Simulation summary

compound; space group; system; theory; remark; result
RbPdCrF6; F-43m, no. 216; -; GGA-PBE; -; theoretical energy gap 0.00 eV
LiNi2NbO6; R3, no. 146; -; r²SCAN; -; average volume per atom 9.9 Å3/atom
NaCu2SbS4; I-42m, no. 121; -; r²SCAN; -; average volume per atom 21.6 Å3/atom
KLaTc2O6; P4/mmm, no. 123; -; r2SCAN+rVV10; -; "maximum on-site magnetic moment 1.36 μ_B; spontaneous magnetization 0.00 T; energy advantage of parallel spin alignment over the best alternative arrangement -412 meV per magnetic atom"
BaTiF6; Fm-3m, no. 225; -; HSE; -; ΔH_f -3.83 eV per atom
KLiP2O6; C2, no. 5; -; r²SCAN; -; ΔH_f -2.43 eV per atom
SrCu2O4; Fmmm; no spin; r²SCAN; -; ΔH_f -1.44 eV per atom
NbMo3O8; P1, no. 1; -; r²SCAN; the magnetic order is undecided; "maximum on-site magnetic moment 0.29 μ_B; spontaneous magnetization 0.06 T; magnitude of the spin polarization at the Fermi level 7 %"
Cr2ZrO8; P-3m1; -; r2SCAN+U; -; average volume per atom 15.1 Å3/atom
LiTlMgTe2; I-4m2, no. 119; -; HSE; -; theoretical minimum direct band gap 2.65 eV
SrCa3Mn2O8; P4mm, no. 99; -; r2SCAN+U; -; "maximum on-site magnetic moment 2.49 μ_B; spontaneous magnetization 0.00 T; energy advantage of parallel spin alignment over the best alternative arrangement -66 meV per magnetic atom"
RbRhF4; C2/c, no. 15; -; r²SCAN; -; average volume per atom 15.0 Å3/atom
Sr3GeO; Pnma, no. 62; -; HSE; -; theoretical energy gap 0.78 eV
MoP2O7; C2; double counting: following, kelvin: 600; PBEsol+DMFT at 600 K, paramagnetic; -; "DMFT gap in the paramagnetic phase 0.6 eV; DMFT long-time local moment along one axis in the paramagnetic state, maximum over sites 1.8 μ_B; max. local √⟨m_z²⟩ (DMFT) 2.17 μ_B"
CaBeSi; I4_1md, no. 109; -; r²SCAN; -; net spin moment 0.00 μB per atom
CdS; Cmcm, no. 63; -; GGA-PBE; -; net spin moment 0.00 μB per atom